Computed values

## Ba3Lu2O7 (I4/mmm), -1% biaxial strain in the (110) plane
r2SCAN+D3(BJ)-ATM results
volume: 16 Å3/atom

## TaWTi2C4 (P3m1), on the lattice of TaWMo2C4
DFT (r2SCAN) results
average distance from each atom to its closest neighbor: 2.190 Å
avg. NN distance at the Ti site (6 neighbors): 2.208 Å

## orthorhombic CrIr5 (No. 65)
MACE-MPA-0 (machine-learned potential) results
lowest Γ-point phonon frequency excluding acoustic modes (imaginary reported as negative): 98.94 cm⁻¹

## Mg2SeTe (P4/mmm)
PET-MAD-S 1.6 (machine-learned potential) results
second-order elastic constant C44: 35.93 GPa
Hill-averaged Poisson ratio: 0.224
longitudinal wave velocity of the polycrystalline aggregate: 4.770 km s⁻¹
transverse elastic wave velocity in the polycrystal: 2.843 km s⁻¹
Debye characteristic temperature from elastic data: 327.1 K

## trigonal V2Os (No. 164)
DFT (r2SCAN) results
lowest Γ-point phonon frequency excluding acoustic modes (imaginary reported as negative): 164.4 cm⁻¹

## cubic ordered RbCl0.25Br0.75 (No. 221), -1.2% strain applied along the [110] axis
hybrid DFT (HSE06) results
remark: without LO-TO splitting
highest phonon wavenumber at q = 0 (without LO–TO splitting): 93 cm⁻¹

## Sc3Ru2Al (P4/mmm)
SG4 results
second-order elastic constant C33: 157.3 GPa
second-order elastic constant C44: 62.26 GPa
Hill-averaged Poisson ratio: 0.288
longitudinal wave velocity of the polycrystalline aggregate: 5.820 km s⁻¹
transverse elastic wave velocity in the polycrystal: 3.175 km s⁻¹
Debye characteristic temperature from elastic data: 409.6 K

## tetragonal SrCo2Ga2 (No. 139)
DFT (PBEsol) results
compression modulus: 72 GPa

## LiNbO3-type MgSiO3
HSE06+BSE results
electron–hole binding energy of the lowest direct excitonic state: 0.570 eV
energy of the first bright exciton: 7.013 eV
real part of the complex refractive index at 589 nm with excitonic effects: 1.816
observed: MgSiO3 (enstatite (orthorhombic)): refractive index 1.65 (at 589 nm, single value)

## hexagonal HfS (No. 194)
DFT (r2SCAN) results
volume: 17 Å3/atom

## hexagonal TeAsBr (No. 186), fixed TeAsCl cell
HSE06+D3 results
computed energy gap: 1.4 eV

## tetragonal Y3Pd2Ga (No. 123)
r2SCAN+SOC results
volume: 22 Å3/atom

## tetragonal ordered PbS0.5Se0.5 (No. 122)
DFT (r2SCAN) results
ρ: 5.747 g/cm³
average distance from each atom to its closest neighbor: 2.884 Å
cell length a: 6.724 Å
lattice parameter c: 13.43 Å
avg. NN distance at the Pb site (4 neighbors): 2.911 Å

## rhombohedral ordered MgSe0.8Te0.2 (No. 160)
vdW-DF-cx results
volume: 28 Å3/atom

## tetragonal ScAgS2 (No. 113)
PET-OMAD-S (machine-learned potential) results
second-order elastic constant C44: 41.41 GPa
Hill-averaged Poisson ratio: 0.291
longitudinal wave velocity of the polycrystalline aggregate: 5.072 km s⁻¹
transverse elastic wave velocity in the polycrystal: 2.754 km s⁻¹
Debye characteristic temperature from elastic data: 346.2 K

## tetragonal SrHgF4 (No. 129), SL with (m, n) = (2, 2)
DFT (r2SCAN) results
m_e*: 0.58 m₀